Task: estimate the DFT-HSE06 result for YCuTe2 (space group Pnma).
Answer: calculated minimum direct band gap 1.21 eV